Simulation summary

Calculations on Ca1 Na1 Sb1 (F4̄3m) with DFT-r2SCAN yield a heat of formation of -0.96 eV atom⁻¹. Calculations on Fe3 Ru1 Si4 (Im3̄m) with DFT-r2SCAN yield a heat of formation of -0.30 eV atom⁻¹. Calculations on Cs3 Pd1 Sb1 (I4̄3m) with r2SCAN+rVV10 yield a heat of formation of -0.26 eV atom⁻¹. With r2SCAN+U, we obtain for Co1 Cu1 F7 K1 (P2₁) a heat of formation of -2.18 eV atom⁻¹. Calculations on rutile nickel fluoride with DFT-r2SCAN yield a heat of formation of -2.26 eV atom⁻¹. When it is measured, the formation enthalpy is -652 kJ/mol (rutile). With DFT-r2SCAN, we obtain for Zr3Ru3SiAs2 (P-62m) a heat of formation of -1.02 eV atom⁻¹. With r2SCAN+rVV10, we obtain for Ba3 Li1 Rh1 (P6₃/mmc) a heat of formation of -0.12 eV atom⁻¹. With r2SCAN+U, we obtain for cubic perovskite thallium manganese fluoride a heat of formation of -2.58 eV atom⁻¹. With DFT-r2SCAN, we obtain for SrCu2As4 (Fddd) a heat of formation of -0.40 eV atom⁻¹. With DFT-PBE, we obtain for K1 Li1 Te1 (P4/nmm) a heat of formation of -1.09 eV atom⁻¹. With DFT-PBE, we obtain for Ag1 As1 S2 (Cm) a heat of formation of -0.06 eV atom⁻¹. With r2SCAN+U, we obtain for NeCoF3 (Cmmm) a heat of formation of -1.67 eV atom⁻¹. With DFT-PBE, we obtain for Pu1 Si2 Te2 Zr2 (I4/mmm) a heat of formation of -0.80 eV atom⁻¹. With r2SCAN+U, we obtain for Fe1 Na2 Ni1 O4 (Pc) a heat of formation of -1.56 eV atom⁻¹. With DFT-r2SCAN, we obtain for RbBiCdF6 (P-6) a heat of formation of -2.65 eV atom⁻¹. With DFT-r2SCAN, we obtain for ScZrNiC3 (P4/nmm) a heat of formation of -0.57 eV atom⁻¹. Calculations on In5 La1 Rh1 (P4/mmm) with DFT-PBE yield a heat of formation of -0.47 eV atom⁻¹. With DFT-PBE, we obtain for Cd3 La2 Pb3 (Pmmm) a heat of formation of -0.41 eV atom⁻¹. With DFT-r2SCAN, we obtain for CaAcF5 (I41md) a heat of formation of -4.34 eV atom⁻¹. With DFT-r2SCAN, we obtain for Hg5 Sm3 (Cmcm) a heat of formation of -0.57 eV atom⁻¹. With DFT-r2SCAN, we obtain for F6 Li1 Na2 Y1 (P2₁/c) a heat of formation of -3.54 eV atom⁻¹. With DFT-r2SCAN, we obtain for Hg2MoO5 (P-1) a heat of formation of -1.25 eV atom⁻¹. Calculations on Ca2 Ge2 Ni3 Si2 (Cmcm) (without spin polarization) with DFT-r2SCAN yield a heat of formation of -0.60 eV atom⁻¹. With DFT-r2SCAN, we obtain for Li2SrGeSe4 (I-42m) a heat of formation of -1.31 eV atom⁻¹.